gas-phase abstraction Rh(EtCp)(chd) + H → Rh(cyclo[CH2CHCHCHCHCH])(EtCp) + H2, chd: 1,3-cyclohexadiene by PBE0-D3(BJ)//ωB97X-D3(BJ) (remark: the same calculation in ωB97M-V missed its lab check on activation energies) -> ΔH‡(298 K) relative to separated reactants on the doublet surface -4.5 kJ mol⁻¹
reaction Cu(hfac)2(g) + 2 Al(CH3CH(CH2)CH3)3(g) → CuAl2(s) + 3/2 CF3CHCHC(CF3)O(g) + 6 CH3C(CH2)CH3(g) + 5/2 CO(g) + H2(g) + 3 HF(g), hfac: hexafluoroacetylacetonate by r2SCAN+rVV10//rev-vdW-DF2 (remark: this method missed its lab check, putting depositions too far uphill) -> ΔE_elec of reaction 5.52 eV, reaction Gibbs energy at 200 °C with all gaseous species at partial pressures of 1 bar -3.75 eV, reaction Gibbs energy at 300 °C with all gaseous species at partial pressures of 1 bar -5.50 eV, reaction Gibbs energy at 400 °C with all gaseous species at partial pressures of 1 bar -7.24 eV
Mg at the Σ5 (310)[001] symmetric tilt grain boundary in fcc Rh, substituting for Rh, 1.09 solute atoms per nm² by r2SCAN + Landauer transport (remark: this method missed its lab check on pure metals' clean boundaries; may not be converged) -> solute-induced increase in specific grain boundary resistance -0.018 fΩ m², areal resistance 0.507 fΩ m², average reflection probability R 54.5 %, Landauer–Büttiker conductance per unit area 1.075 ×10¹⁵ S/m²
β-Ga2O3 (space group C2/m, #12), Si_Ga-Li_Ga complex, charge +1, spin 1, on the Ga site with 4 O at a mean 1.84 Å and the Ga site with 4 O at a mean 1.84 Å, about C1 symmetry, nucleus: O with 3 Ga at 1.85 to 2.00 Å, 4.93 Å from the atom with the most spin by PBEsol on HSE06 geometries -> ¹⁷O hyperfine coupling (Axx + Ayy + Azz)/3 -11.9 MHz, A_dip(¹⁷O) (A∥ = A_iso + 2A_dip) -15.4 MHz, e²qQ/h for ¹⁷O 2.37 MHz, spin density integrated over the atom's Voronoi cell 0.191 electrons
nickel interstitial in amorphous La2Hf2O7, charge state +1, averaged over cells by r2SCAN (remark: not checked against measurements; a learned potential made the glass) -> overall barrier to travel 10 Å from the most stable position 1.32 eV
In-for-P substitution near the interface of pseudomorphic In0.5Ga0.5As on InP(001), 5.2 Å deep in InP, measured from interface 1, 4-fold coordinated by In by HSE06 (remark: one site in one model; this method missed its lab check) -> isotropic part of the 115In hyperfine tensor at the atom with the largest spin, charge state -1 -94.6 MHz
β-N4Si3, H_i-V_N complex, 3-fold Si-coordinated N site, mean distance 1.73 Å, total magnetic moment 1 μB for q = +1 and 0 μB for q = 0, metastable configuration for q = +1 by HISS (remark: one charge is never the lowest (negative U); this method missed its lab check) -> (+/0) CTL above the VBM 1.35 eV, (+/0) CTL below the CBM 5.28 eV
aqueous oxidation of the Ge-H bond of Ge(SiH3)3-H (a SiGe cluster model) by H2O2 with HCl, concerted oxidation pathway, 3 extra explicit waters, 1 mol L⁻¹ pre-associated etchant by r2SCAN-D4/SMD//B3LYP-D4 (remark: this method missed its lab check; ωB97M-V's barriers for Ge and SiGe are far above those from measured etch rates) -> activation free energy at 25 °C (largest rise from the reactants or any earlier minimum) 75.3 kJ mol⁻¹, log10(k_Eyring/s⁻¹) per bond at 25 °C with 1 mol/L pre-associated etchant -0.4
short-circuited VN(111)/Pca2_1-Hf0.5Zr0.5O2(001)/VN(111) heterostructure with each electrode terminated by its N plane, thickness: 8 cation planes, alloy: ordered, electrodes: VN (B1) strained to the film, model: abrupt single-domain, P reference: cubic fluorite by LDA on r2SCAN+rVV10 geometries (remark: the same calculation in HSE06 missed its lab check; an electrode reconstructed; sensitive to spin) -> n-type Schottky barrier with polarisation pointing towards the interface 2.91 eV, hole barrier Φh at the interface with positive bound polarization charge 1.14 eV
Al-for-Mo substitution at the commensurate tetragonal MoSi2(110)/β-Si3N4(0001) interface, solute substitution for Mo at a distance of 1.1 Å from the interface plane, one solute per 0.53 nm², 3:1 surface-cell coincidence, 29.9° rotation, strain on Si3N4 3.1% and 2.8% by r2SCAN (remark: not checked against measurements; an idealized interface, with no sites tried inside the Si3N4) -> segregation energy E_seg (zero: solute substituting in bulk MoSi2, negative: bound) -3.26 eV
elementary step SiH3Cl* → SiH3* + Cl* on the Pt-precovered (17.7 per nm²) Si-terminated PtSi(011) surface, axes b < a < c, A = 1.58 nm² by harmonic transition-state theory on RPBE//rev-vdW-DF2 (remark: the path may rise further; only an estimate, as no saddle converged; further bonds break past the saddle) -> log₁₀ of the surface reaction probability per collision from the gas phase at 300 °C -5.9
interstitial hydrogen in amorphous indium silicon oxide (In:Si = 14:1), averaged over samples by HSE06 (relaxed in HSE06) + transition-state theory with r2SCAN prefactors (remark: a learned potential made the glass; the activation energy is too high, to judge by measurements on In-Ga-Zn oxides) -> activation energy of the defect's diffusivity at charge +1, 100 to 400 °C 1.21 eV
CO/Ag(111), clean surface, associative (non-dissociative) adsorption at 0.87 nm⁻² by vdW-DF2 (remark: the same calculation in r2SCAN+rVV10 missed its lab check) -> binding energy to the surface (negative if bound) -0.11 eV
wurtzite-structure AlN containing 8.33 at.% gallium and 8.33 at.% gadolinium relative to total cations, zero stress, single Al40Ga4Gd4N48 SQS, homogeneous polarization switching via the nonpolar h-BN-like phase by r2SCAN (remark: the same calculation in r2SCAN+rVV10 missed its lab check; real films switch at far lower fields) -> Ec,int from the path's maximum slope, forward direction 33.4 MV/cm, intrinsic switching field from the maximum slope of the energy path, backward 32.7 MV/cm
monoclinic O2Zr (space group P2_1/c, #14), Ir_Zr defect, charge 0, spin 1/2, about C1 symmetry, nucleus: Zr with 7 O at 2.05 to 2.26 Å, 3.2 Å from the atom with the most spin by DD-PBE0 on HSE06 geometries (remark: hardly checked against measurements for such a metal; the isotropic part is numerically unsure by about 3 MHz; the isotropic part lacks core polarization) -> isotropic ⁹¹Zr HFCC -16.5 MHz
second transition state of the Si-N bond-breaking wet-etch reaction of SiF3-N(SiH3)2 (SiN_x cluster model) with aqueous HF2⁻, no further explicit waters, etchant at 1 mol/L, associative path; at this point: Si-F forms and H transfer by B3LYP-D4/C-PCM -> d(Si–N) for the bond to the leaving group 1.875 Å, imaginary frequency magnitude 418 1/cm, Si-F distance (forming bond) 2.518 Å, angle θ between the incipient bond and the bond to the leaving group (LG) 64 deg
baddeleyite-type HfO2, V_O-Mg_Hf complex, O site with Hf coordination number 3 and average bond distance 2.08 Å, supercell moment 1 μB for charge +1, 0 μB for charge 0 by DD-r2SCAN (remark: one charge is never the lowest (negative U); from an extrapolated curve; such barriers missed their lab check, and real ones can be far lower) -> Marcus electron-capture barrier, q = +1 2.49 eV
amorphous In-Ga-Zn oxide (In:Ga:Zn = 10:1:1), Zn atom (neighbours O at 1.92, 2.04 and 2.07 Å; H at 1.65 Å; nearest metal Zn at 3.22 Å; 1.65 Å from the defect) at an O vacancy holding one H (charge -1; as H on metal; the missing O was bonded to 3 In and 1 Zn; nearest metals In at 2.1 Å, In at 2.1 Å, Zn at 2.2 Å, In at 2.6 Å and Zn at 3.7 Å) by r2SCAN (remark: such values missed their lab check; a learned potential made the glass; it may ionize in a larger cell; metals trap two of the electrons, and in HSE06 such forms are almost never as stable as charge +1) -> nuclear quadrupole coupling constant C_Q of ⁶⁷Zn 28.4 MHz, asymmetry parameter η of the electric field gradient tensor 0.63
reaction TaCp2* → Ta(Cp)* + (Cp)* on N-terminated ε-TaN(10-11) by harmonic transition-state theory on optB88-vdW//rev-vdW-DF2 (remark: the same calculation in rev-vdW-DF2 missed its lab check on barriers; only an estimate, as no saddle converged) -> log10(k1/s⁻¹), forward step, T = 200 °C 3.8, log10(k1/s⁻¹), forward step, T = 300 °C 5.4, log10(k1/s⁻¹), forward step, T = 400 °C 6.6, lg(k_rev/s⁻¹) at 300 °C, site-normalised, unit coverages 1.8
BN (space group F-43m, #216), Co_B defect, charge q = 0, 2S = 2 by PBEsol (remark: rough, as its electronic state depends on the k-points) -> Co-N bond length (4 nearest N atoms) 1.77 Å
SrF2(111), top Sr atom (originally bonded to 7 F) carrying 1 OiPr (the surface has 1 F fewer), 1.29 nm² cell by r2SCAN+rVV10 -> Sr Bader charge 1.71 e, net Bader charge of all ligands -0.82 e, Δz(Sr), outward positive 0.01 Å, shortest bond distance from the Sr atom to the surface 2.48 Å, remaining surface coordination of the Sr atom, ligands excluded 6
supported Cu_4 cluster on bare GaAs(110), most stable structure located, not reacted with the substrate by rev-vdW-DF2 (remark: the same calculation in r2SCAN+rVV10 missed its lab check; an atom lies within the surface; includes a change of depth between the clusters; the intact adatom is only metastable; rests on an intact structure that is metastable against reacting with the surface) -> energy required to detach a single atom from the cluster onto the bare surface as an isolated adatom 1.13 eV
fluorinated bixbyite In2O3(111) surface with 3.4 bridging F/nm², etch step *InF2 + *O + HF(g) + H2O(g) → *InF2-F + *O-H + H2O(g) (HF splitting its H-F bond over InF2 and O, with H2O as the proton's relay), in-plane cell area of 1.78 nm² by HSE06-D3(BJ)//r2SCAN+rVV10 (remark: not checked against measurements; no saddle was found; the barrier from the intact adsorbed state is unknown) -> effective barrier (largest energy rise from an earlier to a later state along the pathway, including desorption) 0.57 eV
AbbA BaC-stacked antiparallel heterobilayer of CdCl2 on GaSe, stacking written from the bottom layer up, anion sites capitalized, lattice mismatch fully accommodated by strain by rev-vdW-DF2 (remark: not checked against measurements; sensitive to the choice of valence shells) -> interlayer spacing d (between the facing atomic planes) 3.140 Å